DFT results

Rh3Zn (P63/mmc); DFT-r2SCAN; phonon-limited resistivity at 300 K 30 μΩ cm
BeZn3S2Se2 (Amm2); PET-OMat-S (machine-learned potential); energy of formation -0.8 eV/atom
W-Ga compound WGa (Cmcm); DFT-PBEsol; volume 15 Å³/atom
sodium thallium cadmium sulfide (NaTlCdS2) (C2/m); HLE16; mean electron mass 0.38 m_e